First-principles data

monoclinic HfO$_2$, complex of a substitutional Sn impurity at the Hf site and a vacancy on the O sublattice (SnHf–VO), O site surrounded by 3 Hf atoms averaging 2.08 Å away, m$_{tot}$(q = +2) = 0 μB, m$_{tot}$(q = +1) = 1 μB, q = +1 not in its ground-state configuration by HSE (remark: one charge is never the lowest (negative U); the host also self-traps holes; such values missed their lab check) => luminescence band width at 0 K for capture of a hole by the defect with charge +1 0.55 eV